La$_3$LuN$_2$Se$_2$F$_2$ (Cm) / HSE06 hybrid DFT (remark: doubtful: it includes the strain energy of another functional's geometry) / energy relative to the composition-weighted average of La$_2$NSeF and Lu$_2$NSeF in their C2/m forms 44.69 meV/atom